ZrY₆O₁₂(213̄1) surface (R3̄), top layer O (out of 3 O), then 3 O and O, from the bulk band edges / HSE06 / electron affinity χ 5.31 eV
AgCaPO₄(112) surface (Cmcm), top layer O, then O / r2SCAN / surface formation energy 0.72 J m-2
Ag₃SbF₁₂(11̄0) surface (P1̄), top layer F, then F and F / r2SCAN / azimuthally averaged tensile surface stress 0.6 N/m
GaN (gallium(III) nitride), pair made of Ga-site Ge and Ga-site B (GeGa–BGa) / r2SCAN / pairing energy for (B_Ga–Ge_Ga) (q = +1) from B_Ga (q = 0) + Ge_Ga (q = +1) (energy released on pairing) -0.03 eV
Th₂O(PO₄)₂ (dithorium oxide phosphate) (Cmce), (001) facet, top layer O, then P, from the bulk band edges / r2SCAN / ionization potential (IP) 9.14 eV
wurtzite BeO (P63mc), B on Be's site next to interstitial H / PBE0 / pairing energy for (B_Be–Hᵢ) (q = +2) from B_Be (q = +1) + Hᵢ (q = +1) (energy released on pairing) -0.68 eV / pairing energy for (B_Be–Hᵢ) (q = 0) from B_Be (q = +1) + Hᵢ (q = -1) (energy released on pairing) 1.31 eV / pairing energy for (B_Be–Hᵢ) (q = -2) from B_Be (q = -1) + Hᵢ (q = -1) (energy released on pairing) 0.96 eV
CuTiP₂O₈(011) surface (P2₁/m), top layer a half layer of O, then Cu, a half layer of O and P, from the bulk band edges / HSE06 / electron affinity χ 5.88 eV
Mg4Te3S (Pmn21), interstitial H / DD-RSH-CAM / E(-1/+1) - E_VBM 1.86 eV / E_CBM - E(-1/+1) 2.17 eV
Cu₂Pd₃Co(103) surface (P4/mmm), top layer Cu2Pd3Co, then Cu2Pd3Co / r2SCAN / out-of-plane displacement of outer palladium atoms (positive away from the slab centre) 0.02 Å / out-of-plane displacement of outer copper atoms (positive away from the slab centre) -0.05 Å / out-of-plane displacement of outer cobalt atoms (positive away from the slab centre) -0.15 Å
K₂GeAs₂ (Ibam), Ge antisite on the As site (GeAs), at the allowed chemical potentials that minimize its formation energy / r2SCAN+rVV10 with HSE06 band edges / energy of formation for net charge +1 with the electron chemical potential at the VBM 0.74 eV / energy of formation for net charge 0 with the electron chemical potential at the VBM 0.66 eV / energy of formation for net charge -1 with the electron chemical potential at the VBM 1.61 eV
Mg2SnGeP4 (I-4) / r2SCAN / shortest Ge–P bond length 2.34 Å / shortest Sn–P bond length 2.52 Å / shortest Mg–P bond length 2.53 Å
Mo₂InBi₃O₁₂(100) surface (C2/c), top layer O, then O and Mo, from the bulk band edges / r2SCAN / electron affinity χ 3.96 eV
Cs₂Ge₂Se₅(110) surface (C2/c), top layer Se, then Cs / r2SCAN+rVV10 / energy of filled surface states above the top of the valence band 0.14 eV / azimuthally averaged tensile surface stress 0.1 N/m
NaCSO₃Cl₃·H₂O (P2₁/c) / HSE06 / theoretical bandgap in the monolayer limit 6.47 eV
KAuSe (Cmcm), N on Se's site / r2SCAN+rVV10 with HSE06 band edges / E(-1/0) - E_VBM 1.64 eV / E_CBM - E(-1/0) 1.10 eV
Nb₃As(110) surface (P4₂/n), top layer Nb, then Nb and Nb / r2SCAN / E_vac − EF 3.42 eV